Computed values

silicon (100) surface in the 2×1 reconstruction with one iodine atom at each end of every dimer, etch step (*Si)2(*SiI)SiI + H(g) → Si-H-Si, with the radical bridging the two atoms whose bond has parted (H• breaking the Si-Si back bond), 1.18 nm² slab model by r2SCAN+rVV10 (remark: includes the strain of a crowded layer) => change in perpendicular dipole moment per cell from the starting surface to the end of the step (positive towards the vacuum, any evolved gas removed) 0.02 e Å